DFT results

2H-phase MoS2 (P63/mmc) with 1% F-for-S substitution (dopant concentration 3.7×10²⁰ cm⁻³), bulk layered crystal, periodic array of neutral dopants, at the undoped r2SCAN+rVV10 lattice, a competing form, site symmetry 3m
functional: r²SCAN+rVV10
remark: not checked against measurements
energy relative to the preferred form with site symmetry m: 0.22 eV
mean F nearest-neighbour bond length: 2.266 Å
off-site displacement of the fluorine atom: 0.23 Å
total magnetization per dopant atom: 1 μB

inward diffusion of F at the Rh(111) surface, the most weakly bound atom of an adsorbed layer of 5.3 F atoms/nm² (3 per cell), with the others left on the surface, from its most stable site on the surface to that 2.15 to 4.3 Å deep
functional: r²SCAN+rVV10 on rescaled rev-vdW-DF2 geometries
remark: not checked against measurements; the slab may have a lower magnetic state; a lower route may have been missed
zero-point-exclusive overall barrier height: 5.89 eV

monoclinic hafnium oxide, Be at the Hf position (BeHf), charge -1, spin 1/2, about C1 symmetry, nucleus: Hf with 7 O at 2.02 to 2.34 Å, 2.11 Å from the atom with the most spin
functional: r²SCAN on HSE06 geometries
remark: this charge is never the stable one; the isotropic part lacks core polarization
¹⁷⁷Hf Fermi contact hyperfine interaction: -29.1 MHz
axial part (A∥ − A_iso)/2 of the ¹⁷⁷Hf hyperfine tensor: 1.32 MHz

nickel monosilicide in Pnma, K at the Ni position (KNi)
functional: DFT (r2SCAN)
remark: not checked against measurements
K impurity formation energy, referenced to bulk K and bulk Ni: 7.32 eV

vanadium aluminum carbide in P6_3/mmc, Os at the vanadium position (Os_V)
functional: RPBE on r²SCAN geometries
remark: not checked against measurements
Os impurity formation energy, referenced to bulk Os and bulk V: 1.37 eV

methyl-terminated OSG (SiCOH) with Me/Si = 1.0 (Si22C22O33H66 cell), reaction Si-O + CH3OH → Si-OCH3 + H-O of one molecule with one Si-O bond, for a single Si–O bond of 1.63 Å chosen as representative, the attacked Si having 3 O and 1 C nearest neighbours and the leaving O having 2 Si subtending 130°, molecule adjacent prior to reaction
functional: r²SCAN+rVV10
remark: the glass is a bond-switching model
d(Si–O) between the attacked and leaving atoms: 1.64 Å
r(Si_attacked–O_molecule): 3.95 Å
O–H distance (O from the molecule, H the transferred atom): 0.97 Å
O(leaving)–H(transferred) distance: 1.92 Å

diamond cubic silicon in Fd-3m, Cr–B complex (Cr_i–B_Si), charge 0, C3v symmetry, local vibrational mode: the only one found about its light atoms
functional: PBEsol at r²SCAN's lattice
remark: further local modes may be missing
harmonic mode frequency ω (64-site supercell, Brillouin zone sampled at one point): 672 cm-1

α-cristobalite SiO2(101) surface with a coverage of 4.9 Cl/nm², etch step (*O)3SiCl + HCl(g) + H2O(g) → (*O)2SiCl2 + *OH + H2O(g) (HCl breaking the Si-O back bond, with H2O as the proton's relay), 1.63 nm² surface cell
functional: RPBE//r²SCAN+rVV10
remark: not checked against measurements
total adsorption energy of the two co-adsorbed reactants (negative for exothermic adsorption): 0.01 eV
E_rxn (non-interacting products minus non-interacting reactants): 1.99 eV
ΔEr for the most favorable site identified (isolated reactants → isolated products): 0.73 eV
final-state energy relative to the separated reactants (products still adsorbed): 2.03 eV

H3PO4-induced cleavage of the In-O bond in the In(OH)2(H2O)-OGa(OH)2(H2O) cluster model of an In, Ga, Zn or Sn oxide (e.g. IGZO or ITO), in aqueous solution, 1 M etchant, 3 more waters treated explicitly, bond from the metal to the incoming group forms first
functional: r²SCAN-D4/SMD//B3LYP-D4
remark: this method missed its lab check; includes the metal's uptake of water; the metal may hold too few waters; forms with a further bridge, which can be much lower, were left out
ΔG of the intermediate vs. separated reactants (bond intact, new ligand other than H2O on the metal, 25 °C): -111.2 kJ mol⁻¹
G_rel(TS2) at 25 °C (In–O bond rupture, isolated reactants = 0): -72.8 kJ mol⁻¹
ΔGPC relative to isolated reactants (T = 25 °C): -105.0 kJ mol⁻¹

Ta(CH3)(NH)Cl(ads) on nitrogen-terminated ε-TaN(10-11)
functional: optB88-vdW//rev-vdW-DF2
remark: the same calculation in rev-vdW-DF2 missed its lab check; some starts fell apart, so it may be short-lived
formation energy with Ta(s), CH4(g), HCl(g), NH3(g) and H2(g) as reference species: -4.09 eV

fully strained Al0.25Ga0.75N on (0001) GaN, Ga atom (bonded to 3 N at 1.86 to 1.87 Å; 2.4 Å from the defect's centre; 3.4 Å into the GaN from the interface at the Ga face (0001) of GaN) at an N vacancy (charge +3; 4.2 Å into the GaN from the interface at the Ga face (0001) of GaN) in a stack
functional: PBEsol ΔSCF on HSE06 geometries
remark: atoms' shifts narrowly missed their lab check; one small model of the interface; the alloy is an ordered stand-in; a final state kept from drawing electrons into an empty level
Ga 2p core-level shift relative to the same atom in the defect-free structure: 1.70 eV
Ga 2p chemical shift due to initial-state effects, relative to the same atom in the defect-free system: 1.92 eV
Ga 2p ΔBE, final-state part (with defect minus without, same atom): -0.22 eV

the reactant complex of the gas-phase protolysis SiF2(OH)2 + H2O → SiF(OH)3 + HF, singlet
functional: ωB97X-D3(BJ)
Si–F distance (bond broken in the reaction): 1.59 Å
Mayer bond order of the Si–F bond broken in the reaction: 1.15
H–O distance (bond broken in the reaction): 0.97 Å
Mayer bond order of the H–O bond broken in the reaction: 0.98
distance between the Si and O atoms that become bonded in the reaction: 3.43 Å
Mayer bond order of the new Si–O bond made by the reaction: 0.02

H interstitial in amorphous In-Si-Zn-O (In:Si:Zn = 3:1:2), mean across samples
functional: r²SCAN + transition-state theory
remark: a learned potential made the glass; the activation energy is too high, to judge by measurements on In-Ga-Zn oxides
Ea from an Arrhenius fit of the defect diffusivity over 100–400 °C, charge state +1: 1.17 eV

splitting of Hf(OH)3-OHf(OH)3 (model cluster for HfO2) at its Hf–O bond by aqueous HF with two etchant molecules taking part, 3 additional explicit water molecules, 1 M preassociated etchant, incoming ligand binds to the metal first
functional: ωB97M-V/SMD//B3LYP-D4
remark: this method missed its lab check; includes the metal's uptake of water; the metal may hold too few waters; forms with a further bridge, which can be much lower, were left out
Eel(TS2, Hf–F forming) − Eel(separated reactants): -224.3 kJ mol⁻¹

magnesium oxide in Fm-3m, H–Al complex (H_i–Al_Mg), charge +1, spin 1/2, about Cs symmetry, nucleus: Mg with 1 H at 1.91 Å and 6 O at 2.08 to 2.18 Å, 1.91 Å from the atom with the most spin
functional: DD-PBE0 on HSE06 geometries
remark: this charge is never the stable one
e²qQ/h for ²⁵Mg: -0.55 MHz
N↑ − N↓ in the atom's Voronoi cell: -0.004 electrons

the reaction CoH(PF3)4* → Co(PF3)4* + H* on Co/Si-terminated CoSi(100) precovered with 12.8 Si per nm², 1.56 nm² cell
functional: optB88-vdW//rev-vdW-DF2
remark: the same calculation in rev-vdW-DF2 missed its lab check on clean surfaces' barriers; no saddle was found on the path
energy of the highest point on the proposed path relative to the adsorbed reactant: 0.31 eV
peak energy of the proposed pathway relative to the adsorbed products at infinite separation: 1.35 eV
barrier along the proposed path, relative to the gas-phase reactant: -0.60 eV

the reaction Ir(CH2CHCHCH2)(Cp)* → Ir(CH2CHCHCH)(Cp)* + H* on Ir(100)
functional: harmonic transition-state theory on optB88-vdW//rev-vdW-DF2
remark: the same calculation in rev-vdW-DF2 missed its lab check on barriers
log10 kf(200 °C) in s⁻¹: 0.8
log10 kf(300 °C) in s⁻¹: 3.0
log10 kf(400 °C) in s⁻¹: 4.5
log10 of the reverse rate constant in s⁻¹ at 300 °C, per site at unit coverages: -29.5
log10 of the reactive sticking coefficient at 300 °C: -1.7

beta-gallium oxide, O–Ti complex (O_i–Ti_Ga), charge 0, spin 1/2, on the Ga site with 6 O at a mean 2.00 Å, about C1 symmetry, nucleus: Ga with 6 O at 1.88 to 2.14 Å, 3.35 Å from the atom with the most spin
functional: hybrid DFT (HSE06)
remark: this charge is never the stable one
e²qQ/h for ⁶⁹Ga: -20.1 MHz
EFG asymmetry parameter η: 0.43
N↑ − N↓ in the atom's Voronoi cell: -0.001 electrons
l = 0 projected spin population in the atom's PAW sphere: -0.002 electrons
l = 1 component of the spin population in the atom's PAW sphere: -0.001 electrons
integrated d spin density inside the atomic PAW sphere: 0.001 electrons

B interstitial near the amorphous Al2O3/amorphous InGaZn4O7 interface, host a-InGaZn4O7, depth from interface 1: 1.2 Å, bonded neighbors: 3 O at q = +3, 3 O at q = +1
functional: TASK
remark: one site in one model; includes a wider rearrangement of the stack; not converged with the cell's size; its depth differs with its charge; the same calculation in HSE06 missed its lab check
defect effective U parameter centered on charge state +2: -2.68 eV

amorphous ternary oxide containing gallium and zinc in a mole ratio of 1 to 2, O atom (bonded to 2 Ga and 1 Zn at 1.83 to 1.92 Å), non-defective cell, melt-quench realization 3
functional: HSE06 on r²SCAN geometries
remark: such values missed their lab check; a learned potential made the glass
nuclear quadrupole coupling constant C_Q of ¹⁷O: 4.40 MHz

zinc-blende GeSi, Fe at the Si position (FeSi), ordered configuration, -2 charge state, 4 unpaired spins, carrier scattering excluded
functional: PBEsol (partly with r²SCAN force constants) + T-matrix and Boltzmann transport
remark: the same calculation in r2SCAN missed its lab check on dopants that give free carriers; leaves out scattering by the defect's spin or reorientation; the real, disordered material conducts heat much less well; sensitive to a small gap between the defect's levels
lattice thermal conductivity (LTC) with 1 × 10^17 defects/cm^3 at room temperature: 108 W/mK
300 K lattice thermal conductivity at a defect density of 1E18 cm-3: 101 W/mK
lattice thermal conductivity (LTC) with 1 × 10^19 defects/cm^3 at room temperature: 75.6 W/mK
lattice thermal conductivity at room temperature for a defect concentration of 1 × 10²⁰ cm⁻³: 39.8 W/mK
lattice thermal conductivity at room temperature for a defect concentration of 1 × 10²¹ cm⁻³: 15.3 W/mK

β-Si3N4(0001) covered with NH2 (6.0 nm⁻²) and NH (6.0 nm⁻²), band of the antisymmetric N-H stretch of weakly hydrogen-bonded NH2 bonded to Hf and Si (mixed with the N-H stretch of weakly hydrogen-bonded NH bonded to two Si; one mode per cell) at the reacting site after the step N-H* + Hf(NMe2)4 → N-Hf(NMe2)3* + HNMe2, cell area 1.5 nm²
functional: rev-vdW-DF2
remark: not checked against measurements; the product may have lower forms
IR intensity per cell with the field normal to the surface: 4.0 km/mol

HfF4(100) surface, reaction Hf(OH)4* → Hf vacancy + Hf(OH)4(g) at a top Hf atom (originally bonded to 6 F), 1.52 nm² surface cell
functional: r²SCAN+rVV10
remark: not checked against measurements
desorption energy (E_des) of the etch product: 4.67 eV

GaN(10-10)-supported Nb_2 cluster (bare support), lowest total energy among the structures sampled, no cluster-surface reaction
functional: rev-vdW-DF2
remark: the same calculation in r2SCAN+rVV10 missed its lab check; rests on an intact structure that is metastable against reacting with the surface; the program warned about an electronic state
average binding energy per atom of the supported cluster, free-atom reference (positive = bound): 5.45 eV